Relaxed structures from a DFT study of W on Mg's site in MgZn3Se4 (P-43m)

They can include metastable forms and reference structures, such as a clean host or a free molecule. Learned potentials proposed many of the starting structures, and made any amorphous part.

A periodic cell (Mg5Se24WZn18, charge +4), relaxed in r2SCAN with forces of up to 0.63 eV/Å left:
48
Lattice="-5.7376 -5.7376 5.7376 -5.7376 5.7376 5.7376 -5.7376 0 -11.4751" pbc="T T T"
Se -7.221 1.491 -7.163
Zn -8.457 -2.741 -5.878
Mg -5.75 0.003 -5.672
Zn -8.497 2.768 -5.535
Se -10.12 -4.344 -4.386
Se -7.225 -1.499 -4.252
Se -10.015 1.429 -4.269
Zn -3.017 -0.155 -2.993
Zn -8.587 -0.022 -2.849
Zn -11.272 2.788 -2.757
Zn -5.744 2.832 -2.832
Zn -11.602 -2.74 -2.724
Se -7.207 -4.266 -1.508
Se -9.965 -1.519 -1.482
Se -4.322 -1.457 -1.464
Se -12.887 1.489 -1.485
Se -7.236 1.474 -1.476
Se -10.01 4.31 -1.433
Zn -8.605 -2.947 -0.003
Mg -11.391 -0.007 -0.013
Mg -5.82 -0.008 0.005
W -0.02 0.012 -0.002
Zn -8.6 2.855 -0.002
Se -1.361 -1.33 1.362
Se -7.2 4.312 1.433
Se -10.003 -4.265 1.502
Se -12.886 -1.457 1.456
Se -7.243 -1.521 1.476
Se -9.973 1.474 1.466
Se -4.324 1.489 1.477
Zn -5.609 -2.743 2.716
Zn -8.621 -0.021 2.839
Zn -11.463 2.827 2.827
Zn -5.937 2.785 2.757
Zn -14.184 -0.167 2.996
Zn -2.987 0.181 2.979
Se -9.986 -1.491 4.247
Se -4.244 -1.463 4.235
Se -7.197 1.425 4.264
Se -7.093 -4.345 4.379
Zn -8.706 2.774 5.529
Mg -11.462 0.006 5.671
Mg -5.734 -0.024 5.732
Zn -8.753 -2.743 5.867
Se -7.228 -1.458 7.228
Se -9.987 1.495 7.156
Zn -8.478 0.188 8.48
Se -10.117 -1.323 10.107

A periodic cell (Mg5Se24WZn18, charge +2, atomic moments summing to 1.8 μB), relaxed in r2SCAN:
48
Lattice="-5.7376 -5.7376 5.7376 -5.7376 5.7376 5.7376 -5.7376 0 -11.4751" pbc="T T T"
Se -7.219 1.493 -7.179
Zn -8.554 -2.827 -5.808
Mg -5.747 0.004 -5.7
Zn -8.57 2.854 -5.649
Se -10.066 -4.321 -4.334
Se -7.229 -1.493 -4.269
Se -10.002 1.451 -4.278
Se -12.962 -1.458 -4.248
Zn -2.917 -0.082 -2.921
Zn -8.598 -0.013 -2.859
Zn -11.371 2.851 -2.85
Zn -5.734 2.85 -2.851
Zn -11.532 -2.829 -2.821
Se -7.22 -4.273 -1.499
Se -9.995 -1.502 -1.487
Se -4.299 -1.46 -1.472
Se -12.912 1.496 -1.497
Se -7.215 1.466 -1.472
Se -10.014 4.286 -1.449
Zn -8.603 -2.895 -0.005
Mg -11.441 0 -0.02
Mg -5.77 -0.001 0.014
Zn -8.604 2.856 -0.004
Se -1.411 -1.395 1.408
Se -7.197 4.286 1.443
Se -9.989 -4.271 1.491
Se -12.912 -1.459 1.466
Se -7.215 -1.502 1.481
Se -9.993 1.465 1.464
Se -4.299 1.496 1.49
Zn -5.677 -2.827 2.815
Zn -11.475 2.848 2.844
Zn -5.837 2.852 2.843
Zn -14.295 -0.081 2.913
Zn -8.612 -0.013 2.852
Zn -2.904 0.095 2.905
Se -4.247 -1.458 4.242
Se -7.145 -4.321 4.327
Se -9.981 -1.492 4.264
Se -7.207 1.451 4.271
Zn -8.64 2.852 5.642
W -5.739 -5.724 5.737
Mg -11.463 0.004 5.696
Mg -5.736 -0.011 5.734
Zn -8.656 -2.829 5.8
Se -9.991 1.494 7.175
Zn -8.565 0.096 8.56
Se -10.065 -1.391 10.063

A periodic cell (Mg5Se24WZn18), relaxed in r2SCAN:
48
Lattice="-5.7376 -5.7376 5.7376 -5.7376 5.7376 5.7376 -5.7376 0 -11.4751" pbc="T T T"
Se -7.148 -1.402 -10.052
Zn -8.589 0.017 -8.602
Se -9.992 -1.453 -7.208
Se -7.203 1.49 -7.194
W -11.459 -5.72 -5.735
Zn -8.597 -2.861 -5.744
Mg -11.466 0.01 -5.731
Mg -5.731 0.016 -5.728
Zn -8.61 2.882 -5.725
Se -10.043 -4.301 -4.314
Se -12.938 -1.457 -4.258
Se -7.201 -1.465 -4.267
Se -9.997 1.475 -4.26
Zn -11.472 -2.869 -2.867
Zn -14.332 0.023 -2.869
Zn -8.599 -0.003 -2.862
Zn -2.857 0.002 -2.856
Zn -11.454 2.891 -2.875
Se -7.205 -4.262 -1.473
Se -10 -1.47 -1.465
Se -4.265 -1.458 -1.463
Se -12.927 1.494 -1.475
Se -7.199 1.471 -1.461
Se -9.996 4.286 -1.46
Se -15.777 -1.405 -1.421
Zn -8.599 -2.869 0.004
Mg -11.47 0.012 -0.003
Mg -5.723 0.013 0.018
Zn -8.596 2.876 0.004
Se -9.991 -4.261 1.484
Se -12.93 -1.46 1.476
Se -7.197 -1.469 1.477
Se -9.995 1.474 1.472
Se -4.261 1.49 1.488
Se -7.197 4.286 1.473
Zn -11.468 -2.867 2.88
Zn -5.723 -2.865 2.876
Zn -14.338 0.001 2.865
Zn -8.6 -0.002 2.873
Zn -11.466 2.871 2.871
Zn -5.741 2.885 2.885
Se -7.148 -4.305 4.323
Se -9.994 -1.466 4.279
Se -7.199 1.474 4.273
Zn -8.594 -2.868 5.749
Mg -11.461 0.018 5.742
Zn -8.582 2.889 5.734
Se -9.987 1.494 7.205

A periodic cell (Mg5Se24WZn18, atomic moments summing to 1.6 μB), relaxed in r2SCAN:
48
Lattice="-5.7376 -5.7376 5.7376 -5.7376 5.7376 5.7376 -5.7376 0 -11.4751" pbc="T T T"
Se -7.194 -1.338 -10.013
Zn -8.641 0.027 -8.559
Se -10.019 -1.47 -7.182
Se -7.193 1.474 -7.192
W -11.394 5.641 -5.813
Zn -8.623 -2.888 -5.732
Mg -11.465 0.029 -5.732
Mg -5.728 0.007 -5.719
Zn -8.568 2.874 -5.715
Se -10.073 -4.341 -4.324
Se -12.915 -1.464 -4.283
Se -7.218 -1.471 -4.273
Se -10.008 1.509 -4.257
Zn -11.466 -2.888 -2.88
Zn -5.739 -2.866 -2.875
Zn -8.601 0.016 -2.872
Zn -14.269 0.067 -2.928
Zn -11.486 2.939 -2.877
Zn -2.865 -0.007 -2.847
Se -7.215 -4.26 -1.482
Se -9.994 -1.469 -1.478
Se -4.283 -1.456 -1.464
Se -15.647 -1.448 -1.531
Se -12.92 1.503 -1.473
Se -7.195 1.476 -1.462
Se -9.992 4.289 -1.459
Zn -8.601 -2.863 0.005
Mg -11.454 0.013 -0.014
Mg -5.743 0.001 0.027
Zn -8.593 2.877 0.002
Se -9.986 -4.261 1.494
Se -12.912 -1.454 1.476
Se -7.203 -1.48 1.499
Se -9.991 1.479 1.473
Se -4.283 1.481 1.49
Se -7.2 4.295 1.472
Zn -11.452 -2.859 2.891
Zn -5.748 -2.898 2.915
Zn -14.337 -0.009 2.859
Zn -8.589 0.018 2.886
Zn -5.747 2.891 2.873
Se -9.986 -1.455 4.287
Se -7.209 1.512 4.297
Se -7.162 -4.335 4.366
Mg -11.465 0.024 5.736
Zn -8.603 -2.878 5.761
Zn -8.602 2.935 5.768
Se -10 1.501 7.209

A periodic cell (Mg5Se24WZn18, atomic moments summing to 3.2 μB), relaxed in r2SCAN:
48
Lattice="-5.7376 -5.7376 5.7376 -5.7376 5.7376 5.7376 -5.7376 0 -11.4751" pbc="T T T"
Se -7.238 -1.347 -9.964
Zn -8.675 0.027 -8.532
Se -10.032 -1.509 -7.164
Se -7.233 1.503 -7.19
W -11.462 -5.712 -5.737
Zn -8.612 -2.929 -5.727
Mg -11.463 0.026 -5.734
Mg -5.774 0.007 -5.745
Zn -8.606 2.944 -5.729
Se -12.89 -1.512 -4.306
Se -7.221 -1.483 -4.275
Se -10.007 1.525 -4.275
Se -9.947 -4.365 -4.205
Zn -11.45 -2.911 -2.871
Zn -5.741 -2.87 -2.865
Zn -14.244 0.023 -2.942
Zn -8.605 0.017 -2.89
Zn -2.934 -0.031 -2.941
Zn -11.47 2.941 -2.877
Se -9.994 -1.463 -1.485
Se -15.687 -1.35 -1.51
Se -4.29 -1.447 -1.473
Se -12.906 1.49 -1.488
Se -7.203 1.472 -1.472
Se -7.165 -4.255 -1.42
Se -9.998 4.28 -1.437
Zn -8.6 -2.849 0.004
Mg -11.451 0.014 -0.007
Mg -5.745 0.014 0.024
Zn -8.601 2.858 0.007
Se -10.034 -4.252 1.435
Se -7.202 4.281 1.449
Se -7.199 -1.47 1.497
Se -12.907 -1.45 1.485
Se -9.992 1.47 1.489
Se -4.285 1.494 1.495
Zn -11.455 -2.867 2.882
Zn -5.735 -2.911 2.879
Zn -8.581 0.016 2.899
Zn -5.728 2.941 2.883
Zn -14.262 -0.036 2.955
Se -7.246 -4.362 4.216
Se -9.975 -1.475 4.286
Se -7.185 1.526 4.288
Zn -8.581 -2.921 5.731
Zn -8.589 2.947 5.737
Mg -11.424 0.009 5.762
Se -9.954 1.501 7.202

A periodic cell (Mg5Se24WZn18, charge -2, atomic moments summing to 3.2 μB), relaxed in r2SCAN:
48
Lattice="-5.7376 -5.7376 5.7376 -5.7376 5.7376 5.7376 -5.7376 0 -11.4751" pbc="T T T"
Se -7.026 -1.272 -10.178
Se -7.193 1.518 -7.206
Zn -9.217 -3.519 -6.237
W -11.254 -5.31 -5.951
Zn -8.631 2.908 -5.763
Mg -5.842 -0.035 -5.703
Se -7.294 -1.523 -4.303
Se -9.993 1.502 -4.278
Se -9.959 -4.291 -4.002
Zn -14.211 -0.064 -2.986
Zn -11.474 2.976 -2.963
Zn -5.836 -2.788 -2.861
Zn -8.54 -0.004 -2.91
Zn -3.012 -0.023 -2.933
Zn -11.443 -2.812 -2.804
Se -12.87 1.468 -1.578
Se -7.205 1.498 -1.453
Se -7.208 -4.217 -1.37
Se -4.321 -1.464 -1.443
Se -10.005 -1.367 -1.428
Se -10.031 4.256 -1.411
Mg -11.496 0.076 0.028
Zn -8.617 2.861 0.028
Zn -8.603 -2.743 0.072
Mg -5.805 -0.023 0.06
Se -10.09 -4.232 1.41
Se -4.284 1.507 1.424
Se -12.966 -1.428 1.482
Se -10.041 1.524 1.522
Se -7.218 4.288 1.485
Se -7.179 -1.492 1.553
Zn -2.759 0.071 2.744
Zn -8.572 0.012 2.811
Zn -11.487 -2.838 2.875
Zn -5.704 2.888 2.882
Zn -14.296 -0.026 3.017
Zn -5.188 -3.559 3.494
Se -4.16 -1.322 4.148
Se -7.455 -4.292 4.196
Se -10.052 -1.385 4.256
Se -7.195 1.509 4.263
Mg -5.649 0.014 5.648
Zn -8.659 -2.834 5.692
Zn -8.508 3 5.73
Mg -11.47 0.056 5.795
Se -7.098 -1.522 7.091
Se -9.865 1.468 7.137
Se -9.961 -1.426 9.952

A periodic cell (Mg5Se24WZn18, charge -4), relaxed in r2SCAN with forces of up to 0.12 eV/Å left:
48
Lattice="-5.7376 -5.7376 5.7376 -5.7376 5.7376 5.7376 -5.7376 0 -11.4751" pbc="T T T"
Se -7.233 1.533 -7.232
Zn -9.225 -3.695 -6.291
Mg -11.323 -0.037 -5.883
Mg -5.872 -0.019 -5.753
Zn -8.681 2.977 -5.81
Se -7.271 -1.487 -4.273
Se -10.001 1.509 -4.304
Se -9.892 -4.323 -3.989
Zn -14.193 -0.168 -2.978
Zn -11.544 3.011 -3.027
Zn -8.568 0.028 -2.915
Zn -3.105 -0.011 -2.921
Zn -11.408 -2.884 -2.816
Zn -5.847 -2.793 -2.828
Se -12.83 1.423 -1.616
Se -4.329 -1.494 -1.409
Se -10.018 -1.365 -1.438
Se -15.781 -1.227 -1.405
Se -7.208 1.502 -1.435
Se -10.072 4.194 -1.38
Se -7.178 -4.204 -1.297
Mg -11.531 0.047 0.04
Zn -8.609 -2.717 0.072
Mg -5.777 -0.005 0.068
Zn -8.636 2.847 0.078
Se -1.188 -1.128 1.183
Se -10.142 -4.192 1.358
Se -4.283 1.525 1.437
Se -13.012 -1.4 1.529
Se -7.197 -1.444 1.543
Se -10.069 1.49 1.55
Se -7.246 4.295 1.521
Zn -2.746 0.03 2.701
Zn -11.514 -2.822 2.86
Zn -8.567 0.024 2.863
Zn -5.629 2.976 2.948
Zn -14.344 -0.018 3.135
Zn -5.154 -3.71 3.468
Se -7.478 -4.291 4.106
Se -4.104 -1.366 4.084
Se -10.066 -1.394 4.271
Se -7.155 1.512 4.267
W -5.543 -5.192 5.52
Zn -8.66 -2.891 5.651
Zn -8.432 3.04 5.769
Mg -11.452 0.046 5.859
Se -7.054 -1.578 7.046
Se -9.774 1.436 7.104

A periodic cell (Mg5Se24WZn18, charge -4, atomic moments summing to 1.5 μB), relaxed in r2SCAN with forces of up to 0.12 eV/Å left:
48
Lattice="-5.7376 -5.7376 5.7376 -5.7376 5.7376 5.7376 -5.7376 0 -11.4751" pbc="T T T"
Se -6.955 -1.19 -10.245
Se -7.209 1.509 -7.207
Zn -9.236 -3.798 -6.322
Mg -11.299 -0.07 -5.898
Zn -8.646 2.934 -5.806
Mg -5.845 -0.018 -5.714
Se -7.27 -1.478 -4.252
Se -9.987 1.493 -4.313
Se -10.013 -4.257 -4.018
Zn -14.168 -0.117 -3.033
Zn -11.501 2.989 -3.032
Zn -8.56 0.033 -2.888
Zn -11.441 -2.822 -2.783
Zn -5.85 -2.777 -2.808
Zn -3.029 0.036 -2.842
Se -12.803 1.448 -1.638
Se -15.676 -1.369 -1.531
Se -4.32 -1.48 -1.403
Se -10.01 -1.324 -1.395
Se -7.203 1.534 -1.428
Se -10.052 4.237 -1.402
Se -7.244 -4.202 -1.337
Mg -11.521 0.097 0.049
Zn -8.616 -2.699 0.088
Mg -5.781 0.003 0.074
Zn -8.627 2.901 0.075
Se -10.108 -4.2 1.409
Se -13.007 -1.387 1.498
Se -4.293 1.514 1.458
Se -7.24 4.33 1.533
Se -7.187 -1.451 1.554
Se -10.058 1.536 1.552
Zn -2.763 0.013 2.744
Zn -8.571 0.033 2.846
Zn -11.51 -2.792 2.857
Zn -5.674 2.926 2.928
Zn -14.402 0.032 3.013
Zn -5.187 -3.839 3.462
Se -4.108 -1.433 4.092
Se -10.103 -1.339 4.25
Se -7.489 -4.253 4.257
Se -7.154 1.49 4.276
W -5.476 -5.379 5.452
Zn -8.708 -2.824 5.694
Mg -11.494 0.081 5.825
Zn -8.432 3.018 5.761
Se -7.051 -1.552 7.039
Se -9.802 1.452 7.065

A periodic cell (Mg5Se24WZn18, charge -3, atomic moments summing to 0.8 μB), relaxed in r2SCAN:
48
Lattice="-5.7376 -5.7376 5.7376 -5.7376 5.7376 5.7376 -5.7376 0 -11.4751" pbc="T T T"
Se -6.986 -1.182 -10.22
Se -7.226 1.538 -7.204
Zn -9.24 -3.694 -6.286
Mg -11.336 -0.031 -5.868
Zn -8.669 2.962 -5.792
Mg -5.863 -0.017 -5.723
Se -7.287 -1.489 -4.28
Se -9.999 1.512 -4.301
Se -9.918 -4.302 -3.986
Zn -14.173 -0.094 -3.011
Zn -11.501 2.999 -3.009
Zn -8.559 0.024 -2.904
Zn -3.054 -0.032 -2.911
Zn -11.425 -2.866 -2.809
Zn -5.854 -2.785 -2.845
Se -12.828 1.461 -1.612
Se -15.721 -1.299 -1.487
Se -4.336 -1.479 -1.42
Se -10.011 -1.371 -1.432
Se -7.203 1.514 -1.444
Se -10.051 4.231 -1.391
Se -7.209 -4.223 -1.344
Mg -11.502 0.073 0.025
Zn -8.602 -2.731 0.077
Mg -5.789 0.004 0.075
Zn -8.619 2.863 0.055
Se -10.105 -4.225 1.397
Se -7.187 -1.461 1.545
Se -12.975 -1.411 1.498
Se -10.054 1.521 1.539
Se -4.298 1.536 1.46
Se -7.232 4.301 1.505
Zn -8.567 0.026 2.837
Zn -2.782 0.049 2.758
Zn -11.49 -2.824 2.867
Zn -5.675 2.944 2.943
Zn -14.324 -0.037 3.058
Zn -5.177 -3.734 3.472
Se -4.135 -1.384 4.113
Se -7.498 -4.279 4.158
Se -10.056 -1.382 4.263
Se -7.17 1.508 4.277
W -5.529 -5.271 5.509
Zn -8.668 -2.86 5.688
Zn -8.462 3.027 5.748
Mg -11.463 0.055 5.818
Se -7.063 -1.552 7.063
Se -9.811 1.458 7.09

A periodic cell (Mg5Se24WZn18, charge -3, atomic moments summing to 2.4 μB), relaxed in r2SCAN:
48
Lattice="-5.7376 -5.7376 5.7376 -5.7376 5.7376 5.7376 -5.7376 0 -11.4751" pbc="T T T"
Se -6.969 -1.213 -10.21
Se -7.216 1.494 -7.192
Zn -9.231 -3.635 -6.308
Mg -11.353 -0.055 -5.856
Zn -8.65 2.903 -5.772
Mg -5.838 -0.034 -5.703
Se -12.833 -1.535 -4.378
Se -7.279 -1.493 -4.267
Se -10.002 1.48 -4.29
Se -9.965 -4.253 -3.991
Zn -14.201 -0.062 -2.99
Zn -11.468 2.995 -2.998
Zn -8.556 0.015 -2.884
Zn -3.021 0.043 -2.879
Zn -11.46 -2.847 -2.785
Zn -5.835 -2.781 -2.836
Se -12.826 1.474 -1.606
Se -15.685 -1.408 -1.519
Se -7.218 -4.205 -1.356
Se -4.314 -1.456 -1.433
Se -10.025 -1.353 -1.414
Se -7.204 1.52 -1.435
Se -10.028 4.246 -1.4
Mg -11.51 0.088 0.042
Zn -8.609 -2.717 0.068
Mg -5.795 -0.012 0.068
Zn -8.614 2.886 0.068
Se -10.102 -4.209 1.401
Se -7.189 -1.474 1.547
Se -12.996 -1.407 1.489
Se -10.044 1.527 1.543
Se -4.3 1.495 1.469
Se -7.228 4.328 1.525
Zn -8.571 0.015 2.837
Zn -2.768 0.016 2.766
Zn -11.502 -2.814 2.862
Zn -5.694 2.914 2.904
Zn -14.349 0.016 3.018
Zn -5.167 -3.817 3.394
Se -4.172 -1.408 4.099
Se -7.495 -4.231 4.237
Se -10.08 -1.372 4.256
Se -7.163 1.496 4.267
W -5.479 -5.296 5.455
Zn -8.704 -2.836 5.725
Zn -8.436 3.046 5.716
Mg -11.481 0.065 5.799
Se -9.79 1.456 7.03

A periodic cell (Mg5Se24WZn18, charge -1, atomic moments summing to 2.5 μB), relaxed in r2SCAN:
48
Lattice="-5.7376 -5.7376 5.7376 -5.7376 5.7376 5.7376 -5.7376 0 -11.4751" pbc="T T T"
Se -7.215 1.556 -7.204
Zn -9.181 -3.473 -6.249
Mg -5.865 -0.026 -5.702
Zn -8.624 2.936 -5.719
Se -7.307 -1.54 -4.32
Se -9.997 1.513 -4.275
Se -9.914 -4.353 -4.037
Zn -3.059 -0.084 -2.969
Zn -14.195 -0.038 -2.996
Zn -11.471 2.986 -2.961
Zn -5.842 -2.797 -2.873
Zn -8.535 -0.014 -2.921
Zn -5.735 2.866 -2.852
Zn -11.433 -2.831 -2.816
Se -12.864 1.467 -1.579
Se -9.995 -1.404 -1.454
Se -15.731 -1.333 -1.469
Se -7.214 1.486 -1.455
Se -7.203 -4.229 -1.376
Se -4.345 -1.462 -1.434
Se -10.046 4.255 -1.397
Mg -11.472 0.057 0.015
Zn -8.633 2.835 0.027
Zn -8.594 -2.759 0.074
Mg -5.815 -0.008 0.079
Se -1.296 -1.244 1.295
Se -10.085 -4.248 1.408
Se -12.934 -1.433 1.497
Se -10.039 1.506 1.526
Se -4.299 1.547 1.458
Se -7.228 4.288 1.463
Se -7.167 -1.511 1.558
Zn -8.558 0 2.803
Zn -2.776 0.1 2.757
Zn -5.748 2.932 2.898
Zn -14.256 -0.085 3.064
Zn -5.184 -3.503 3.465
Se -7.44 -4.334 4.155
Se -4.163 -1.308 4.153
Se -10.023 -1.415 4.256
Se -7.2 1.518 4.268
W -5.53 -5.273 5.515
Zn -8.664 -2.841 5.701
Mg -5.658 0.033 5.658
Zn -8.519 3.01 5.719
Mg -11.454 0.044 5.781
Se -7.097 -1.535 7.094
Se -9.862 1.47 7.14

A periodic cell (Mg5Se24WZn18, charge -1, atomic moments summing to 3.8 μB), relaxed in r2SCAN:
48
Lattice="-5.7376 -5.7376 5.7376 -5.7376 5.7376 5.7376 -5.7376 0 -11.4751" pbc="T T T"
Se -9.993 -1.458 -7.216
Se -7.188 1.436 -7.236
Se -9.966 4.196 -7.237
Mg -5.731 -0.006 -5.759
Zn -8.584 2.834 -5.76
Zn -8.638 -2.893 -5.744
Mg -11.464 0.001 -5.746
Se -12.936 -1.454 -4.272
Se -7.196 -1.462 -4.276
Se -10.002 1.476 -4.269
Se -9.966 -4.235 -4.201
Zn -11.475 -2.864 -2.871
Zn -5.742 -2.867 -2.862
Zn -8.604 -0.001 -2.878
Zn -2.889 0 -2.885
Zn -11.504 2.925 -2.927
Zn -14.368 0.008 -2.832
Se -4.261 -1.479 -1.473
Se -10.012 -1.431 -1.453
Se -12.935 1.497 -1.485
Se -7.196 1.475 -1.478
Se -9.996 4.259 -1.477
Se -7.2 -4.246 -1.436
Zn -8.605 -2.821 0.011
Mg -11.492 0.032 0
Mg -5.729 -0.007 -0.014
Zn -8.599 2.87 -0.004
Se -10.023 -4.25 1.437
Se -4.261 1.446 1.448
Se -12.951 -1.462 1.457
Se -7.184 -1.457 1.479
Se -10.003 1.477 1.472
Se -7.202 4.268 1.472
Zn -2.822 -0.05 2.806
Zn -11.472 -2.852 2.854
Zn -5.722 -2.921 2.929
Zn -14.333 0.004 2.884
Zn -8.599 -0.005 2.869
Zn -5.721 2.849 2.859
Se -7.309 -4.224 4.232
Se -10.039 -1.432 4.27
Se -7.206 1.472 4.267
W -5.563 -5.538 5.532
Zn -8.626 -2.842 5.751
Mg -11.473 0.032 5.77
Zn -8.55 2.911 5.767
Se -7.104 4.363 7.097
Se -9.984 1.49 7.212

A periodic cell (Mg5Se24WZn18, charge +1, atomic moments summing to 0.9 μB), relaxed in r2SCAN:
48
Lattice="-5.7376 -5.7376 5.7376 -5.7376 5.7376 5.7376 -5.7376 0 -11.4751" pbc="T T T"
Zn -8.611 0.06 -8.597
Se -7.202 1.483 -7.198
Zn -8.575 -2.849 -5.784
Mg -5.731 0.005 -5.723
Zn -8.591 2.86 -5.704
Se -10.049 -4.311 -4.339
Se -7.213 -1.479 -4.281
Se -10.002 1.461 -4.276
Zn -11.491 -2.864 -2.861
Zn -2.89 -0.065 -2.897
Zn -8.598 -0.009 -2.872
Zn -11.424 2.877 -2.875
Zn -5.729 2.857 -2.863
Se -7.217 -4.273 -1.502
Se -9.996 -1.49 -1.489
Se -4.285 -1.471 -1.474
Se -12.923 1.486 -1.498
Se -7.205 1.464 -1.476
Se -10.001 4.282 -1.469
Se -15.787 -1.421 -1.423
Zn -8.601 -2.883 -0.011
Mg -11.454 0 -0.026
Mg -5.747 -0.001 0.005
Zn -8.601 2.861 -0.01
Se -7.193 4.275 1.448
Se -9.982 -4.273 1.485
Se -12.916 -1.471 1.454
Se -7.205 -1.489 1.468
Se -9.996 1.465 1.456
Se -4.274 1.483 1.471
Zn -5.702 -2.85 2.839
Zn -11.474 2.855 2.844
Zn -14.308 -0.055 2.87
Zn -8.605 -0.009 2.853
Zn -5.769 2.865 2.852
Se -4.244 -1.456 4.239
Se -7.148 -4.312 4.31
Se -9.987 -1.48 4.262
Se -7.199 1.46 4.257
Mg -11.466 0.006 5.707
Mg -5.731 -0.006 5.728
Zn -8.611 2.862 5.684
Zn -8.62 -2.858 5.755
Se -7.151 4.323 7.139
Se -7.213 -1.467 7.213
Se -9.993 1.481 7.184
Zn -8.581 0.046 8.575
W -11.469 0.007 11.462

A periodic cell (Mg5Se24WZn18, charge +1, atomic moments summing to 2.5 μB), relaxed in r2SCAN:
48
Lattice="-5.7376 -5.7376 5.7376 -5.7376 5.7376 5.7376 -5.7376 0 -11.4751" pbc="T T T"
Se -7.206 1.481 -7.19
Zn -8.603 -2.883 -5.773
Mg -5.738 -0.002 -5.718
Zn -8.552 2.877 -5.691
Se -10.073 -4.356 -4.344
Se -12.914 -1.474 -4.295
Se -7.231 -1.492 -4.286
Se -10.002 1.5 -4.279
Zn -11.493 -2.882 -2.875
Zn -8.605 -0.005 -2.88
Zn -2.902 -0.04 -2.87
Zn -11.437 2.906 -2.875
Zn -5.726 2.858 -2.85
Se -7.221 -4.268 -1.494
Se -9.996 -1.497 -1.5
Se -4.313 -1.458 -1.469
Se -15.654 -1.415 -1.534
Se -12.911 1.5 -1.5
Se -7.213 1.463 -1.473
Se -9.997 4.288 -1.464
Zn -8.607 -2.879 -0.001
Mg -11.439 0.007 -0.035
Mg -5.773 -0.002 0.029
Zn -8.603 2.861 -0.005
Se -9.994 -4.271 1.489
Se -12.897 -1.453 1.465
Se -7.216 -1.502 1.502
Se -1.511 -1.358 1.489
Se -9.994 1.466 1.467
Se -4.304 1.491 1.491
Se -7.215 4.295 1.456
Zn -11.484 2.857 2.845
Zn -5.728 -2.887 2.884
Zn -14.312 -0.042 2.867
Zn -8.606 -0.002 2.877
Zn -2.946 0.066 2.942
Zn -5.789 2.892 2.851
Se -9.989 -1.48 4.281
Se -4.291 -1.479 4.285
Se -7.214 1.505 4.281
Se -7.167 -4.348 4.361
Mg -11.473 0.012 5.715
Mg -5.733 0.028 5.73
Zn -8.645 2.899 5.708
W -5.702 5.609 5.693
Zn -8.626 -2.865 5.777
Se -10.002 1.493 7.193
Zn -8.513 0.077 8.515

A periodic cell (Mg5Se24WZn18, charge +3, atomic moments summing to 0.9 μB), relaxed in r2SCAN:
48
Lattice="-5.7376 -5.7376 5.7376 -5.7376 5.7376 5.7376 -5.7376 0 -11.4751" pbc="T T T"
Se -7.224 1.496 -7.165
Zn -8.514 -2.801 -5.836
Mg -5.751 0.006 -5.686
Zn -8.555 2.826 -5.594
Se -10.114 -4.314 -4.374
Se -12.839 4.345 -4.371
Se -7.231 -1.497 -4.265
Se -10.01 1.438 -4.268
Se -12.966 -1.46 -4.244
Zn -2.988 -0.137 -2.977
Zn -11.559 -2.802 -2.785
Zn -8.59 -0.019 -2.849
Zn -11.336 2.843 -2.822
Zn -5.738 2.845 -2.839
Se -7.215 -4.264 -1.506
Se -9.983 -1.513 -1.487
Se -4.314 -1.461 -1.464
Se -12.895 1.493 -1.494
Se -7.221 1.468 -1.472
Se -10.014 4.299 -1.437
Zn -8.601 -2.912 -0.004
Mg -11.416 -0.005 -0.021
Mg -5.794 -0.005 0.014
Zn -8.605 2.853 -0.005
Se -7.199 4.3 1.431
Se -9.994 -4.261 1.498
Se -12.897 -1.458 1.459
Se -7.225 -1.513 1.483
Se -9.986 1.467 1.464
Se -4.316 1.495 1.486
Zn -5.651 -2.802 2.778
Zn -8.618 -0.018 2.843
Zn -11.471 2.841 2.832
Zn -5.873 2.846 2.811
Zn -14.225 -0.137 2.971
Zn -2.956 0.15 2.952
Se -4.24 -1.466 4.235
Se -9.98 -1.494 4.259
Se -7.196 1.438 4.259
Se -7.097 -4.314 4.369
Se -4.381 4.349 4.372
Zn -8.653 2.822 5.585
W -5.74 -5.715 5.74
Mg -11.46 0.007 5.682
Mg -5.733 -0.018 5.732
Zn -8.697 -2.798 5.83
Se -9.985 1.495 7.161
Zn -8.514 0.15 8.514

A periodic cell (Mg5Se24WZn18, charge -1, atomic moments summing to 2.5 μB), relaxed in r2SCAN:
48
Lattice="-5.7376 -5.7376 5.7376 -5.7376 5.7376 5.7376 -5.7376 0 -11.4751" pbc="T T T"
Se -7.069 -1.27 -10.11
Zn -8.54 0.069 -8.67
Se -7.282 1.537 -7.125
Zn -9.438 -3.62 -6.562
W -11.136 -5.312 -5.726
Mg -11.424 0.02 -5.734
Zn -8.688 2.958 -5.695
Mg -5.857 0.009 -5.63
Se -12.904 -1.486 -4.297
Se -7.318 -1.482 -4.265
Se -10.017 1.521 -4.236
Se -9.91 -4.177 -3.889
Zn -14.294 0.01 -2.91
Zn -8.565 0.011 -2.867
Zn -2.918 0.018 -2.875
Zn -11.496 2.977 -2.917
Zn -5.837 -2.723 -2.85
Zn -11.529 -2.807 -2.711
Se -12.895 1.506 -1.557
Se -7.175 -4.223 -1.368
Se -10.048 -1.355 -1.384
Se -4.276 -1.418 -1.429
Se -7.235 1.534 -1.427
Se -10.084 4.265 -1.347
Zn -8.655 -2.824 0.006
Mg -5.742 0.068 0.016
Mg -11.543 0.11 0.067
Zn -8.657 2.875 0.069
Se -10.048 -4.224 1.479
Se -12.994 -1.402 1.532
Se -7.251 -1.397 1.451
Se -4.258 1.547 1.458
Se -7.22 4.304 1.481
Se -10.058 1.532 1.566
Zn -5.759 -2.801 2.818
Zn -11.502 -2.828 2.891
Zn -8.615 0.059 2.898
Zn -5.76 2.905 2.887
Zn -14.347 -0.051 3.1
Se -4.28 -1.344 4.14
Se -7.173 -4.298 4.21
Se -9.992 -1.445 4.285
Se -7.197 1.51 4.308
Zn -8.56 -2.88 5.699
Mg -11.433 0.034 5.788
Zn -8.533 2.99 5.768
Se -9.952 1.54 7.191
Se -10.076 -1.357 10.001
